Relaxed structures from a DFT study of these cases:
- MoO2Cl2 adsorbed on a full inhibitor layer of butylphosphonic acid (bound by BuPO3H2 → PC4H10O3* + ½ H2; 5.4 per nm²) on bare Co(0001)
- the reaction [C4H9O3P]H* + MoO2Cl2 → [C4H9O3P]MoOCl2(OH)* at a full inhibitor layer of butylphosphonic acid (bound by BuPO3H2 → PC4H10O3* + ½ H2; 5.4 per nm²) on bare Co(0001)
- the reaction MoO2Cl2 → MoOCl2* + O* at a full inhibitor layer of butylphosphonic acid (bound by BuPO3H2 → PC4H10O3* + ½ H2; 5.4 per nm²) on bare Co(0001)
- the reaction MoO2Cl2 → MoO2Cl* + Cl* at a full inhibitor layer of butylphosphonic acid (bound by BuPO3H2 → PC4H10O3* + ½ H2; 5.4 per nm²) on bare Co(0001)
- MoO2Cl2 adsorbed on a full inhibitor layer of butylphosphonic acid (bound by BuPO3H2 → PC4H10O3* + ½ H2; 5.4 per nm²), less one molecule per cell, on bare Co(0001)
- the reaction MoO2Cl2 → MoOCl2* + O* at a full inhibitor layer of butylphosphonic acid (bound by BuPO3H2 → PC4H10O3* + ½ H2; 5.4 per nm²), less one molecule per cell, on bare Co(0001)
- the reaction [C4H9O3P]H* + MoO2Cl2 → [C4H9O3P]MoOCl2(OH)* at a full inhibitor layer of butylphosphonic acid (bound by BuPO3H2 → PC4H10O3* + ½ H2; 5.4 per nm²), less one molecule per cell, on bare Co(0001)

They can include metastable forms and reference structures, such as a clean host or a free molecule. Learned potentials proposed many of the starting structures, and made any amorphous part.

A slab (C32Cl2Co112H80MoO26P8, net moment 202 μB), relaxed in r2SCAN+rVV10 with the first 56 atoms held:
261
Lattice="13.0347 0 0 -6.5174 11.2884 0 0 0 32.5" pbc="T T F"
Co 3.724 0.537 6
Co 10.242 0.537 6
Co -0.466 1.344 6
Co 6.052 1.344 6
Co 1.862 2.15 6
Co 8.38 2.15 6
Co 4.19 2.957 6
Co 10.707 2.957 6
Co 0 3.763 6
Co 6.517 3.763 6
Co 2.328 4.569 6
Co 8.845 4.569 6
Co -1.862 5.375 6
Co 4.655 5.375 6
Co 0.465 6.182 6
Co 6.983 6.182 6
Co -3.724 6.988 6
Co 2.793 6.988 6
Co -1.397 7.794 6
Co 5.121 7.794 6
Co 0.931 8.601 6
Co 7.448 8.601 6
Co -3.259 9.407 6
Co 3.259 9.407 6
Co -0.931 10.213 6
Co 5.586 10.213 6
Co -5.121 11.02 6
Co 1.397 11.02 6
Co 5.121 0.269 8.001
Co 11.638 0.269 8.001
Co 0.931 1.075 8.001
Co 7.448 1.075 8.001
Co 3.259 1.881 8.001
Co 9.776 1.881 8.001
Co -0.931 2.688 8.001
Co 5.586 2.688 8.001
Co 1.397 3.494 8.001
Co 7.914 3.494 8.001
Co 3.724 4.3 8.001
Co 10.242 4.3 8.001
Co -0.465 5.107 8.001
Co 6.052 5.107 8.001
Co 1.862 5.913 8.001
Co 8.38 5.913 8.001
Co -2.328 6.719 8.001
Co 4.19 6.719 8.001
Co 0 7.526 8.001
Co 6.517 7.526 8.001
Co -4.19 8.332 8.001
Co 2.328 8.332 8.001
Co -1.862 9.138 8.001
Co 4.655 9.138 8.001
Co 0.466 9.945 8.001
Co 6.983 9.945 8.001
Co -3.724 10.751 8.001
Co 2.793 10.751 8.001
Co 10.249 0.535 10.027
Co -0.463 1.368 10.023
Co 6.059 1.352 10.021
Co 1.876 2.186 10.032
Co 8.387 2.18 10.024
Co 6.991 6.18 10.027
Co -3.721 7.012 10.023
Co 2.8 6.996 10.021
Co -1.382 7.83 10.032
Co 5.129 7.824 10.023
Co 3.709 0.534 10.079
Co 4.198 2.981 10.071
Co 10.74 2.98 10.069
Co 0.024 3.781 10.135
Co 6.541 3.773 10.07
Co 2.343 4.57 10.088
Co 8.87 4.559 10.08
Co -1.84 5.368 10.075
Co 4.672 5.356 10.061
Co 0.45 6.179 10.082
Co 0.938 8.625 10.072
Co 7.481 8.624 10.07
Co -3.234 9.424 10.135
Co 3.282 9.417 10.07
Co -0.915 10.214 10.086
Co 5.611 10.203 10.08
Co -5.099 11.012 10.073
Co 1.414 11.001 10.061
Co 11.669 0.267 11.911
Co 0.962 1.108 11.877
Co 7.476 1.083 11.886
Co 9.771 1.879 11.892
Co 8.41 5.911 11.911
Co 4.217 6.728 11.887
Co -2.297 6.753 11.879
Co 6.512 7.523 11.893
Co 5.143 0.316 11.952
Co 3.293 1.922 11.99
Co -0.96 2.655 12.041
Co 5.588 2.693 11.964
Co 6.106 5.143 12.008
Co 1.884 5.961 11.955
Co 0.034 7.566 11.995
Co -4.22 8.299 12.043
Co 2.329 8.336 11.964
Co 2.847 10.787 12.009
Co 1.398 3.491 12.093
Co 7.898 3.456 12.061
Co 10.243 4.328 12.07
Co 3.725 4.369 12.085
Co -0.476 5.115 12.13
Co -1.861 9.135 12.093
Co 4.639 9.1 12.06
Co 0.466 10.013 12.084
Co 6.984 9.972 12.068
Co -3.735 10.76 12.126
O 4.608 1.561 13.566
O 1.344 7.205 13.573
O 9.341 0.077 13.913
O 6.081 5.731 13.912
O -1.003 2.164 14.021
O 1.383 2.996 14.015
O -4.262 7.812 14.024
O -1.873 8.634 14.013
O 6.721 10.236 14.048
O 7.926 3.14 14.114
O 3.825 4.576 14.089
O 9.986 4.585 14.052
O -0.355 5.471 14.122
O 4.664 8.785 14.111
O 0.565 10.218 14.087
O -3.612 11.117 14.115
P 4.006 0.684 14.718
P 0.744 6.327 14.726
H 0.708 0.211 14.8
H 10.775 2.254 14.84
H 6.632 3.392 14.814
H 2.56 5.025 14.775
P 5.124 4.964 14.819
H -2.548 5.857 14.804
H 7.515 7.908 14.842
H 3.369 9.028 14.812
P 1.865 10.601 14.819
H -0.696 10.668 14.771
P 0.28 2.369 14.855
P 9.127 3.659 14.917
P -2.978 8.015 14.857
P 5.863 9.309 14.915
O 0.748 0.997 15.428
O 5.822 3.673 15.362
O 1.888 5.495 15.373
O -2.515 6.641 15.433
O 2.557 9.305 15.359
O -1.371 11.14 15.368
O 9.99 2.477 15.452
O 6.729 8.131 15.452
H 2.812 2.438 15.783
H -0.45 8.077 15.803
H 7.322 1.064 15.971
H 4.058 6.713 15.974
C 3.557 1.714 16.109
H -0.78 4.067 16.076
H 7.878 5.281 16.085
C 0.295 7.351 16.124
H -4.031 9.72 16.069
H 4.61 10.932 16.078
C 7.992 0.257 16.285
H 4.475 2.274 16.301
C 4.732 5.909 16.286
H 1.213 7.911 16.319
C -0.086 3.272 16.362
C 8.611 4.528 16.396
C -3.345 8.921 16.361
C 5.343 10.181 16.391
H 8.925 0.734 16.594
H 5.664 6.389 16.594
H 0.835 3.772 16.671
H 9.492 5.085 16.724
H -2.423 9.413 16.68
H 6.224 10.739 16.718
H 3.272 4.527 17.098
H 8.282 7.457 17.128
H 0.011 10.165 17.094
H 2.225 0.396 17.19
H 11.537 1.828 17.157
H 7.21 3.111 17.25
H -1.038 6.03 17.201
H 3.935 8.777 17.255
C 3.14 0.963 17.372
C 4.128 5.111 17.441
C -0.123 6.596 17.386
C 0.865 10.752 17.44
C -0.654 2.428 17.506
C -3.933 8.077 17.497
H 3.917 0.241 17.643
C 8.088 3.683 17.555
C 4.822 9.339 17.553
H 0.654 5.874 17.655
H 4.869 4.395 17.812
H 5.584 8.609 17.842
H 1.604 10.038 17.82
H 0.107 1.722 17.854
H 8.855 2.96 17.852
H -3.17 7.391 17.877
H 6.217 1.115 18.146
H 2.962 6.753 18.17
H -5.187 9.659 18.225
H 2.182 2.672 18.257
H -1.864 4.015 18.295
H -1.079 8.308 18.269
H 7 5.322 18.411
H 3.762 10.989 18.426
C 2.919 1.913 18.541
C 6.931 0.392 18.561
C 3.687 6.034 18.571
C -0.349 7.544 18.559
C -4.448 8.956 18.63
H 3.847 2.458 18.745
C -1.112 3.306 18.664
C 7.728 4.571 18.741
C 4.485 10.228 18.746
H 0.58 8.085 18.77
H 7.789 0.98 18.905
H 4.546 6.627 18.905
H -0.271 3.918 19.009
H -3.628 9.569 19.02
H 5.383 10.777 19.05
H 8.617 5.135 19.05
H 7.129 7.551 19.41
H -1.109 10.397 19.43
H 10.485 1.924 19.516
H 2.186 4.744 19.46
H 1.524 0.652 19.635
H 6.266 3.246 19.647
H -1.76 6.292 19.63
H 3.016 8.916 19.658
C -0.22 10.955 19.737
C 2.461 1.193 19.799
C 11.351 2.513 19.829
C 3.079 5.301 19.757
C -0.829 6.836 19.817
C 7.966 8.16 19.767
C 7.167 3.799 19.926
C 3.927 9.457 19.933
H 3.208 0.456 20.106
H -0.944 1.819 20.236
H 3.785 4.586 20.187
H -0.09 6.11 20.168
H 8.699 7.486 20.218
H 0.473 10.238 20.186
H 7.892 3.075 20.305
H 4.649 8.723 20.299
H 5.994 0.367 20.519
H 2.789 5.999 20.545
H 2.309 1.884 20.631
H 11.033 3.172 20.639
H -1.018 7.547 20.622
H 7.593 8.819 20.553
H 6.906 4.47 20.747
H 3.684 10.125 20.761
O -2.597 9.464 21.54
O -4.934 10.633 22.407
Mo -3.324 10.322 22.8
Cl 4.31 0.977 23.148
Cl -3.228 9.098 24.698

A slab (C32Cl2Co112H80MoO26P8, net moment 202.1 μB), relaxed in r2SCAN+rVV10 with the first 56 atoms held:
261
Lattice="13.0347 0 0 -6.5174 11.2884 0 0 0 32.5" pbc="T T F"
Co 3.724 0.537 6
Co 10.242 0.537 6
Co -0.466 1.344 6
Co 6.052 1.344 6
Co 1.862 2.15 6
Co 8.38 2.15 6
Co 4.19 2.957 6
Co 10.707 2.957 6
Co 0 3.763 6
Co 6.517 3.763 6
Co 2.328 4.569 6
Co 8.845 4.569 6
Co -1.862 5.375 6
Co 4.655 5.375 6
Co 0.465 6.182 6
Co 6.983 6.182 6
Co -3.724 6.988 6
Co 2.793 6.988 6
Co -1.397 7.794 6
Co 5.121 7.794 6
Co 0.931 8.601 6
Co 7.448 8.601 6
Co -3.259 9.407 6
Co 3.259 9.407 6
Co -0.931 10.213 6
Co 5.586 10.213 6
Co -5.121 11.02 6
Co 1.397 11.02 6
Co 5.121 0.269 8.001
Co 11.638 0.269 8.001
Co 0.931 1.075 8.001
Co 7.448 1.075 8.001
Co 3.259 1.881 8.001
Co 9.776 1.881 8.001
Co -0.931 2.688 8.001
Co 5.586 2.688 8.001
Co 1.397 3.494 8.001
Co 7.914 3.494 8.001
Co 3.724 4.3 8.001
Co 10.242 4.3 8.001
Co -0.465 5.107 8.001
Co 6.052 5.107 8.001
Co 1.862 5.913 8.001
Co 8.38 5.913 8.001
Co -2.328 6.719 8.001
Co 4.19 6.719 8.001
Co 0 7.526 8.001
Co 6.517 7.526 8.001
Co -4.19 8.332 8.001
Co 2.328 8.332 8.001
Co -1.862 9.138 8.001
Co 4.655 9.138 8.001
Co 0.466 9.945 8.001
Co 6.983 9.945 8.001
Co -3.724 10.751 8.001
Co 2.793 10.751 8.001
Co 10.251 0.535 10.029
Co -0.459 1.367 10.024
Co 6.062 1.353 10.019
Co 1.878 2.188 10.04
Co 8.388 2.182 10.025
Co 6.992 6.179 10.029
Co -3.718 7.011 10.025
Co 2.801 6.997 10.019
Co -1.381 7.831 10.041
Co 5.129 7.826 10.024
Co 3.705 0.542 10.091
Co 4.191 2.981 10.084
Co 10.74 2.984 10.065
Co 0.022 3.786 10.12
Co 6.54 3.774 10.068
Co 2.346 4.577 10.076
Co 8.871 4.564 10.08
Co -1.841 5.371 10.073
Co 4.676 5.359 10.061
Co 0.446 6.186 10.095
Co 0.93 8.624 10.086
Co 7.481 8.627 10.065
Co -3.237 9.429 10.118
Co 3.28 9.418 10.067
Co -0.913 10.22 10.074
Co 5.612 10.208 10.079
Co -5.1 11.015 10.072
Co 1.417 11.003 10.06
Co 5.149 0.312 11.949
Co 11.669 0.27 11.916
Co 0.965 1.109 11.881
Co 7.477 1.084 11.886
Co 9.775 1.879 11.884
Co 8.411 5.915 11.917
Co 4.218 6.728 11.887
Co -2.295 6.754 11.883
Co 6.514 7.524 11.886
Co 3.299 1.925 12.048
Co -0.957 2.654 12.028
Co 5.594 2.692 11.953
Co 6.108 5.14 12.015
Co 1.89 5.957 11.954
Co -4.217 8.299 12.029
Co 2.335 8.336 11.951
Co 2.85 10.783 12.014
Co 1.393 3.506 12.069
Co 7.906 3.457 12.054
Co 10.245 4.325 12.067
Co 3.733 4.368 12.077
Co -0.472 5.106 12.127
Co 0.039 7.571 12.062
Co 4.646 9.1 12.053
Co -1.866 9.153 12.065
Co 0.474 10.013 12.075
Co 6.986 9.969 12.065
Co -3.73 10.752 12.121
O 4.626 1.511 13.583
O 1.362 7.151 13.593
O 6.113 5.654 13.935
O -1.826 8.47 13.944
O 2.86 11.284 13.936
O -0.979 2.066 13.999
O 1.422 2.851 13.957
O -4.235 7.715 14.002
O 7.954 3.064 14.098
O 3.851 4.51 14.096
O 10.026 4.493 14.06
O -0.323 5.396 14.124
O 4.697 8.707 14.094
O 0.593 10.147 14.095
O 6.761 10.149 14.057
O -3.579 11.044 14.116
P 4.035 0.612 14.724
P 0.771 6.253 14.735
H 0.736 0.109 14.799
H 10.787 2.152 14.834
P 0.31 2.265 14.825
H 6.648 3.306 14.811
P 5.152 4.884 14.83
H 2.606 4.965 14.769
H -2.522 5.745 14.802
H 7.53 7.811 14.839
P -2.942 7.903 14.823
H 3.388 8.939 14.809
P 1.895 10.517 14.829
H -0.648 10.609 14.762
P 9.153 3.569 14.914
P 5.891 9.224 14.911
O 0.77 0.903 15.422
O 10.009 2.38 15.447
O 5.843 3.584 15.364
O 1.918 5.417 15.37
O -2.493 6.539 15.425
O 2.582 9.212 15.361
O -1.339 11.063 15.36
O 6.752 8.042 15.452
H 2.836 2.355 15.798
H -0.429 7.991 15.821
H 7.363 0.978 15.99
H -0.74 3.984 16.031
H 4.097 6.631 15.997
H -3.974 9.634 16.019
C 3.581 1.629 16.122
H 7.902 5.185 16.087
C 0.318 7.265 16.139
H 4.631 10.842 16.073
C 8.024 0.163 16.303
H 4.496 2.19 16.323
C -0.045 3.192 16.321
C 4.763 5.819 16.305
H 1.232 7.827 16.338
C -3.29 8.837 16.315
C 8.635 4.433 16.396
C 5.366 10.093 16.387
H 8.96 0.63 16.62
H 0.877 3.692 16.626
H 5.699 6.289 16.618
H -2.366 9.327 16.63
H 9.516 4.99 16.726
H 6.246 10.655 16.713
H 11.579 1.75 17.125
H 3.288 4.447 17.105
H 8.344 7.365 17.084
H 0.031 10.073 17.094
H 2.24 0.306 17.184
H 7.235 3.014 17.249
H -1.017 5.94 17.206
H 3.955 8.699 17.264
C 3.154 0.871 17.377
C -0.104 6.506 17.397
C 0.882 10.658 17.45
C -0.612 2.352 17.471
C 4.149 5.021 17.455
C -3.88 7.996 17.454
C 8.114 3.586 17.554
C 4.85 9.254 17.554
H 3.928 0.147 17.652
H 0.673 5.782 17.666
H 0.149 1.649 17.821
H 4.882 4.296 17.825
H -3.114 7.319 17.845
H 5.609 8.518 17.836
H 1.615 9.943 17.838
H 8.881 2.863 17.851
H 6.229 1.024 18.14
H 2.21 2.596 18.246
H 2.994 6.669 18.187
H -5.157 9.568 18.163
H -1.826 3.938 18.259
H -1.052 8.223 18.276
H 7.022 5.22 18.414
H 3.806 10.907 18.442
C 2.922 1.819 18.547
C 6.936 0.299 18.565
C -1.071 3.232 18.627
C 3.712 5.942 18.587
C -0.333 7.451 18.571
C -4.414 8.875 18.578
C 7.754 4.472 18.742
H 3.856 2.342 18.78
H 0.599 7.984 18.793
C 4.532 10.144 18.751
H 7.791 0.886 18.92
H 4.575 6.526 18.927
H -0.232 3.846 18.971
H 8.641 5.04 19.049
H -3.605 9.496 18.977
H 5.437 10.693 19.04
H 7.179 7.444 19.339
H -1.119 10.31 19.417
H 10.532 1.844 19.482
H 2.198 4.658 19.464
H 1.466 0.589 19.588
H -1.762 6.204 19.623
H 6.3 3.141 19.651
C 7.995 8.072 19.709
H 3.076 8.837 19.689
C -0.233 10.866 19.734
C 2.409 1.105 19.787
C 11.395 2.438 19.794
C 3.093 5.209 19.768
C -0.832 6.746 19.823
C 7.199 3.699 19.929
C 3.992 9.377 19.948
H 3.129 0.35 20.116
H -0.896 1.748 20.202
H 3.792 4.487 20.198
H -0.101 6.019 20.186
H 8.733 7.417 20.179
H 0.452 10.15 20.194
H 7.928 2.977 20.306
H 4.718 8.642 20.305
H 5.971 0.281 20.508
H 7.592 8.726 20.483
H 2.244 1.8 20.613
H 11.074 3.097 20.603
H 2.804 5.904 20.558
H -1.032 7.458 20.625
H 6.937 4.367 20.75
H 3.762 10.047 20.778
O -2.701 9.479 21.535
Cl -5.482 10.736 22.68
Mo -3.256 10.336 22.881
Cl 4.364 1.023 23.046
O -2.975 9.422 24.263

A slab (C32Co112H80O24P8, net moment 202.5 μB), relaxed in r2SCAN+rVV10 with the first 56 atoms held:
256
Lattice="13.0347 0 0 -6.5174 11.2884 0 0 0 27.5" pbc="T T F"
Co 3.724 0.537 6
Co 10.242 0.537 6
Co -0.466 1.344 6
Co 6.052 1.344 6
Co 1.862 2.15 6
Co 8.38 2.15 6
Co 4.19 2.957 6
Co 10.707 2.957 6
Co 0 3.763 6
Co 6.517 3.763 6
Co 2.328 4.569 6
Co 8.845 4.569 6
Co -1.862 5.375 6
Co 4.655 5.375 6
Co 0.465 6.182 6
Co 6.983 6.182 6
Co -3.724 6.988 6
Co 2.793 6.988 6
Co -1.397 7.794 6
Co 5.121 7.794 6
Co 0.931 8.601 6
Co 7.448 8.601 6
Co -3.259 9.407 6
Co 3.259 9.407 6
Co -0.931 10.213 6
Co 5.586 10.213 6
Co -5.121 11.02 6
Co 1.397 11.02 6
Co 5.121 0.269 8.001
Co 11.638 0.269 8.001
Co 0.931 1.075 8.001
Co 7.448 1.075 8.001
Co 3.259 1.881 8.001
Co 9.776 1.881 8.001
Co -0.931 2.688 8.001
Co 5.586 2.688 8.001
Co 1.397 3.494 8.001
Co 7.914 3.494 8.001
Co 3.724 4.3 8.001
Co 10.242 4.3 8.001
Co -0.465 5.107 8.001
Co 6.052 5.107 8.001
Co 1.862 5.913 8.001
Co 8.38 5.913 8.001
Co -2.328 6.719 8.001
Co 4.19 6.719 8.001
Co 0 7.526 8.001
Co 6.517 7.526 8.001
Co -4.19 8.332 8.001
Co 2.328 8.332 8.001
Co -1.862 9.138 8.001
Co 4.655 9.138 8.001
Co 0.466 9.945 8.001
Co 6.983 9.945 8.001
Co -3.724 10.751 8.001
Co 2.793 10.751 8.001
Co 6.074 1.345 10.045
Co 1.866 2.164 10.046
Co 8.389 2.171 10.04
Co 4.19 2.979 10.027
Co 6.538 3.786 10.046
Co -1.834 5.371 10.044
Co 7.003 6.176 10.046
Co -3.709 6.995 10.031
Co 2.8 6.975 10.011
Co -1.371 7.827 10.039
Co 5.119 7.823 10.012
Co 7.472 8.637 10.028
Co 3.747 0.526 10.077
Co 10.248 0.548 10.082
Co -0.472 1.358 10.051
Co 10.73 2.974 10.076
Co 0.024 3.765 10.114
Co 2.338 4.56 10.083
Co 8.871 4.584 10.073
Co 4.681 5.358 10.073
Co 0.462 6.179 10.102
Co 0.919 8.62 10.071
Co -3.233 9.435 10.079
Co 3.278 9.435 10.058
Co -0.906 10.23 10.092
Co 5.613 10.22 10.098
Co -5.092 11.013 10.08
Co 1.417 11.021 10.101
Co 6.508 7.544 11.848
Co 0.937 1.052 11.924
Co 3.258 1.894 11.907
Co 5.565 2.723 11.879
Co -2.252 6.748 11.891
Co 4.212 6.718 11.893
Co -4.217 8.338 11.942
Co 2.349 8.323 11.881
Co 11.632 0.245 12.01
Co 5.17 0.335 12.027
Co 7.452 1.097 11.999
Co 9.761 1.893 11.964
Co 7.867 3.561 12.002
Co 10.216 4.37 12.018
Co 1.904 5.921 11.989
Co 8.408 5.965 12.033
Co -1.873 9.13 12.018
Co 4.649 9.105 12.036
Co -0.941 2.713 12.088
Co 1.424 3.464 12.066
Co 3.74 4.315 12.075
Co -0.473 5.073 12.055
Co 6.104 5.163 12.066
Co 0.082 7.518 12.084
Co 7.003 9.928 12.075
Co 0.476 9.952 12.07
Co -3.677 10.778 12.106
Co 2.823 10.75 12.055
O -0.408 1.397 13.588
O 8.131 2.337 13.67
O 1.268 6.867 13.702
O 8.652 7.181 13.702
O 10.415 3.351 13.753
O -1.967 7.935 13.751
O 5.197 1.049 14.017
O 3.888 4.193 14.045
O 6.951 9.719 14.047
O 6.083 5.49 14.106
O 4.697 8.574 14.058
O 2.828 10.744 14.107
O 1.511 2.878 14.165
O -0.497 5.172 14.17
O 0.589 9.611 14.153
O -3.457 10.978 14.207
P 9.3 2.726 14.611
P -3.124 7.334 14.575
H 9.722 0.588 14.747
H -1.822 5.563 14.653
P 0.492 1.909 14.753
H 5.683 2.476 14.762
P 0.641 5.984 14.796
H 3.46 8.487 14.831
H 1.835 0.18 14.878
P 4.318 0.184 14.928
H 1.84 4.197 14.93
P 5.101 4.58 14.858
H 6.475 6.845 14.882
P 5.945 8.96 14.878
H -0.626 9.941 14.864
P 1.856 9.904 14.948
O -2.657 5.951 15.109
O 9.851 1.463 15.318
O 5.845 3.273 15.336
O 1.158 0.694 15.449
O 2.606 8.614 15.401
O 1.7 5.05 15.455
O 6.532 7.643 15.491
O -1.377 10.27 15.482
H 8.125 4.528 15.594
H -0.794 3.581 15.831
H -4.247 9.017 15.776
H -0.596 7.703 15.875
C 8.803 3.763 15.981
H 3.982 6.242 16.048
H 4.859 10.721 16.017
H 11.628 1.96 16.052
C -0.501 2.563 16.088
C -3.53 8.243 16.064
H 7.333 0.334 16.158
H 3.257 1.909 16.182
C 0.123 6.952 16.208
H 9.707 4.289 16.29
C 5.53 9.918 16.345
C 3.942 1.095 16.432
C 4.653 5.437 16.369
H -2.621 8.758 16.374
H 1.028 7.483 16.508
C 1.473 10.799 16.456
H 6.459 10.416 16.636
H 4.889 1.565 16.716
H 5.555 5.927 16.744
H 2.412 11.261 16.77
H 7.35 2.431 16.894
H 8.132 6.769 16.872
H 3.142 4.078 17.11
H -1.308 5.59 17.092
C 8.216 3.026 17.186
C -4.061 7.375 17.208
H 4.019 8.646 17.242
H -0.04 9.526 17.337
H -4.065 11.109 17.342
C -0.4 6.126 17.384
C 0.086 2.458 17.495
C 4.007 4.628 17.486
H -3.282 6.68 17.531
C 4.947 9.146 17.528
C 3.421 0.259 17.599
H 0.532 1.469 17.636
H 8.964 2.336 17.587
H 0.89 3.189 17.639
C 0.878 10.035 17.632
H 0.344 5.37 17.655
H 7.059 4.705 17.849
H 5.646 8.357 17.822
H -2.411 10.713 17.783
H 4.718 3.886 17.866
H 7.823 8.991 18.027
H 1.584 9.266 17.964
H 2.862 6.289 18.21
H 11.221 1.943 18.332
C 7.805 4.019 18.265
H -1.392 7.793 18.313
H 6.406 0.476 18.413
H -1.451 3.653 18.424
C -4.499 8.239 18.386
H 3.984 10.849 18.425
C -1.009 2.658 18.541
H 8.668 4.641 18.527
C 3.568 5.553 18.617
C -0.694 6.997 18.6
H 2.657 1.963 18.662
C 4.685 10.058 18.721
H -3.638 8.802 18.762
C 0.573 10.991 18.78
C 3.28 1.088 18.871
H 0.227 7.501 18.909
H 4.434 6.128 18.966
H 5.616 10.57 18.996
H 8.01 0.228 19.067
H 4.264 1.48 19.157
H 7.027 6.894 19.174
H 6.369 2.754 19.287
C 7.25 3.359 19.518
H 2.044 4.271 19.458
H -2.195 5.712 19.497
C 7.907 7.443 19.52
H 3.2 8.794 19.669
H -0.964 9.799 19.737
C 2.932 4.816 19.785
C -1.264 6.214 19.773
H -4.807 11.171 19.751
H 8.609 6.711 19.928
C 4.134 9.302 19.922
C 2.684 0.297 20.026
C -0.522 2.464 19.969
H 7.99 2.698 19.977
C -0.033 10.309 19.997
H -0.152 1.447 20.119
H -0.564 5.445 20.108
H 0.296 3.147 20.21
H 3.625 4.087 20.214
H 6.957 4.102 20.263
H 7.595 8.096 20.338
H 4.839 8.537 20.258
H -3.19 10.748 20.306
H 0.647 9.561 20.413
H 2.631 5.501 20.579
H -1.477 6.867 20.622
H -1.322 2.639 20.691
H 3.935 9.969 20.763
H -0.258 11.031 20.785
H 2.544 0.922 20.91
